crystal	space group	system	theory	remark	result
gaseous WI3	-	name: tungsten triiodide	ωB97X-D3(BJ)	-	harmonic vibrational wavenumber (mode 1 of 6, in increasing order) 36 cm^-1; harmonic vibrational wavenumber (mode 2 of 6, in increasing order) 46 cm^-1; harmonic vibrational wavenumber (mode 3 of 6, in increasing order) 47 cm^-1; harmonic vibrational wavenumber (mode 4 of 6, in increasing order) 188 cm^-1; harmonic vibrational wavenumber (mode 5 of 6, in increasing order) 257 cm^-1; harmonic vibrational wavenumber (mode 6 of 6, in increasing order) 257 cm^-1
α-quartz SiO2(10-10) with 7.6 vicinal silanols per nm²	-	band of the Si-O stretch of OH bonded to Si (mixed with the motion of the slab's own bonds; the higher in wavenumber of 2 such; 5 modes per cell), cell covering 1.3 square nanometres	r2SCAN+rVV10	such values missed their lab check in r2SCAN+rVV10	intensity-weighted ⟨ν̃_harm⟩ 990 cm^-1; ν̃_harm with H replaced by ²H 987 cm^-1
H-terminated Si(100)-(2×1) (one H per dimer atom)	-	band of the antisymmetric C-H stretch of CH3 bonded to N (the higher in wavenumber of 2 such; one mode per cell) at the reacting site after the step Si-H* + Hf(NEtMe)4 → Si-Hf(NEtMe)3* + HNEtMe, cell covering 1.2 square nanometres	rev-vdW-DF2	the product may have lower forms	harmonic vibrational frequency 2994 cm^-1
4H-SiC	-	complex formed by O in an interstitial position and a Be substitutional on Si, 4H polytype, charge -2, Cs symmetry, local vibrational mode: the highest of 5, mainly a stretch of C-O	DFT-r2SCAN	-	harmonic frequency 1177 cm^-1; ¹⁸O-labelled mode wavenumber in the harmonic approximation (label replacing the ¹⁶O of the defect) 1147 cm^-1; harmonic frequency with ¹³C replacing one ¹²C atom 1.42 Å from the defect's O 1158 cm^-1
surface-hydroxylated α-Al2O3(0001) with bridge-bonded OH at an areal density of 15.3 nm⁻²	-	band of the O-H stretch of OH bonded to two Al (the lower in wavenumber of 2 such; 2 modes per cell) at the reacting site before the step O-H* + Hf(OMe)4 → O-Hf(OMe)3* + MeOH, cell covering 1.4 square nanometres	r2SCAN+rVV10	such values missed their lab check in r2SCAN+rVV10	intensity-weighted ⟨ν̃_harm⟩ 3806 cm^-1; band position with Morse anharmonic correction 3619 cm^-1; ν̃_harm with H replaced by ²H 2769 cm^-1
hydroxylated m-HfO2(-111) with 2.3 terminal and 2.3 bridging OH groups per nm²	-	band of the antisymmetric C-H stretch of CH3 bonded to N (the lower in wavenumber of 2 such; one mode per cell) at the reacting site after the step O-H* + SiMe2(NMe2)2 → O-SiMe2(NMe2)* + HNMe2, cell covering 1.3 square nanometres	r2SCAN+rVV10	such values missed their lab check in r2SCAN+rVV10; the product may have lower forms	harmonic vibrational frequency 3047 cm^-1; band position with Morse anharmonic correction 2922 cm^-1; ν̃_harm with H replaced by ²H 2257 cm^-1
β-Si3N4	P63/m	C on Si's site, charge 0, Cs symmetry, local vibrational mode: the 2nd highest of 3, in a phonon gap	DFT-r2SCAN	its lab check passed, but had no case like this; may lie within the host's longitudinal optical band	harmonic frequency 770 cm^-1; ω_harm (¹²C → ¹³C at the defect's C) 762 cm^-1
m-ZrO2	-	complex formed by H in an interstitial position and a Ta substitutional on Zr, charge 0, C1 symmetry, local vibrational mode: the 2nd highest of 3	DFT-r2SCAN	-	harmonic frequency 1257 cm^-1; harmonic LVM frequency ω after D-for-H substitution at the defect 915 cm^-1
diamond-cubic Ge	Fd-3m	Si on Ge's site next to interstitial H, at the measured lattice, charge -1, C3v symmetry, local vibrational mode: the highest of 3, mainly a stretch of Si-H	DFT-r2SCAN	the cell may be too small; rough, as the stretch pulls hard on its neighbours	harmonic frequency 1642 cm^-1; harmonic mode frequency ω (64-site supercell, Brillouin zone sampled at one point) 1699 cm^-1; harmonic LVM frequency ω after D-for-H substitution at the defect 1175 cm^-1; harmonic frequency with the defect's ²⁸Si replaced by ³⁰Si 1640 cm^-1
gaseous AsF2Br⁻	-	doublet, anion of: bromodifluoroarsine	ωB97X-D3(BJ)	-	harmonic vibrational wavenumber (mode 1 of 6, in increasing order) 65 cm^-1; harmonic vibrational wavenumber (mode 2 of 6, in increasing order) 103 cm^-1; harmonic vibrational wavenumber (mode 3 of 6, in increasing order) 144 cm^-1; harmonic vibrational wavenumber (mode 4 of 6, in increasing order) 287 cm^-1; harmonic vibrational wavenumber (mode 5 of 6, in increasing order) 507 cm^-1; harmonic vibrational wavenumber (mode 6 of 6, in increasing order) 657 cm^-1
gaseous Pd(OH)⁻	-	singlet, anion of: hydroxopalladium	ωB97X-D3(BJ)	-	harmonic vibrational wavenumber (mode 1 of 3, in increasing order) 422 cm^-1; harmonic vibrational wavenumber (mode 2 of 3, in increasing order) 704 cm^-1; harmonic vibrational wavenumber (mode 3 of 3, in increasing order) 3836 cm^-1
hexagonal GaN	-	complex formed by H in an interstitial position and a Be substitutional on Ga, charge 0, C3v symmetry, local vibrational mode: the highest of 5, mainly a stretch of N-H	PBEsol at r2SCAN's lattice	-	harmonic frequency 3408 cm^-1
clean Si0.75Ge0.25(001)-2×1	-	band of the symmetric Si-H stretch of SiH3 bonded to Si (one mode per cell) at the reacting site after the step SiH4(g) → SiH3* + H* (at the two atoms of one dimer (bare Si and bare Si)), cell covering 2.4 square nanometres	rev-vdW-DF2	the product may have lower forms	harmonic vibrational frequency 2114 cm^-1
pristine Ru(0001)	-	band of the C-H stretch of CH bonded to two C and Ru (the lower in wavenumber of 2 such; 2 modes per cell) at the reacting site after the step aniline → NHPh* + H* (aniline dissociates at a bond to H), cell covering 1.0 square nanometres	rev-vdW-DF2	such values missed their lab check in r2SCAN+rVV10; the product may have lower forms	intensity-weighted ⟨ν̃_harm⟩ 2987 cm^-1